Calculated properties

| crystal | theory | remark | reaction energy with each species adsorbed separately [eV] |
|---|---|---|---|
| the reaction Ru(CH2)* → Ru* + CH2* on Ru(0001) | r2SCAN+rVV10//rev-vdW-DF2 | this method puts whole depositions too far uphill | -0.21 |